Calculated properties

compound; case; theory; remark; log10 of the uptake rate on H-terminated Si(110) over that on SiO2 (400 °C); log10 of the uptake rate on H-terminated Si(110) over that on SiO2 (500 °C); log10 of the uptake rate on H-terminated Si(110) over that on SiO2 (600 °C)
Si(110), with one H on each top Si atom versus amorphous SiO2 with 4.1 OH per nm²; initial uptake of B2H6 with no inhibitor, precursor at 10 Pa; transition-state theory on ωB97M-V//r2SCAN+rVV10 (no better than guessing on published processes); "r2SCAN+rVV10 missed its lab check on sticking probabilities; first steps on ideal surfaces, not a film's selectivity; one patch of a glass that a learned potential made; the slab has a lower form; this approach missed its lab check on selectivity; uptake on H-terminated Si(110) may be too low"; -8.3; -7.1; -6.2